monoclinic Y<sub>2</sub>O<sub>2</sub>(O<sub>2</sub>) (P2<sub>1</sub>/c)
functional: r²SCAN+rVV10
volume: 12.8 Å³/atom

tetragonal MoReRh<sub>2</sub> (P4/mmm)
functional: r2SCAN
enthalpy of formation: -0.14 eV/atom

cubic ScPtCu<sub>4</sub> (F-43m)
functional: anisotropic Eliashberg theory in PBEsol
superconducting critical temperature T<sub>c</sub> (anisotropic Migdal–Eliashberg): 0.1 K

cubic Ac<sub>4</sub>Ir<sub>3</sub> (I-43d)
functional: PBEsol, at 300 K with vibrations
mean atomic volume at T = 300 K from the PBEsol functional with lattice vibrations: 27.71 Å³/atom

monoclinic NiP<sub>8</sub> (C2/m)
functional: HSE06
calculated band gap: 0.79 eV

orthorhombic KLiPdSb<sub>2</sub> (Cmcm)
functional: HSE06
calculated band gap: 0.58 eV

cubic PdH (palladium hydride) (Fm-3m)
functional: r2SCAN
density ρ: 10.34 g/cm3
ΔE vs. competing phases: 51 meV/atom
crystal binding energy relative to isolated atoms: 3.28 eV/atom
electronic DOS g(E<sub>F</sub>): 0.22 per eV per atom
measured: cohesive energy = 3.29 eV per atom

orthorhombic PbAcO<sub>2</sub>Cl (Cmcm)
functional: r2SCAN
volume: 21.2 Å³/atom

trigonal Zn<sub>2</sub>P<sub>2</sub>Se<sub>6</sub> (zinc phosphorus triselenide) (P-31m)
functional: r2SCAN
electron effective mass m*: 0.20 m_0

tetragonal Ti<sub>2</sub>Au<sub>2</sub>Cd<sub>9</sub> (I4/mmm)
functional: r²SCAN+rVV10, from the Fermi surface
mean plasma frequency: 5.96 eV

cubic LiSc<sub>2</sub>Al (Fm-3m)
functional: anisotropic Eliashberg theory in PBEsol
superconducting critical temperature T<sub>c</sub> (anisotropic Migdal–Eliashberg): 0.0 K

monoclinic LaInI<sub>4</sub> (C2/m)
functional: HSE06
calculated band gap: 2.05 eV